{"compound": "N_O in a-InGaZnO4", "system": "O site originally coordinated by Zn (1.96 Å) and two In (2.03 and 2.08 Å)", "method": "HSE", "remark": "a learned potential made the glass; not checked against measurements, and a related check on crystals missed; a single hole may be bound too weakly; one site in one model", "charge-state transition level (+1/0) under the CBM [eV]": 1.43, "charge-state transition level (0/-1) under the CBM [eV]": 0.15, "charge-state transition level (+1/0) referenced to the VBM [eV]": 0.95, "charge-state transition level (0/-1) referenced to the VBM [eV]": 2.23}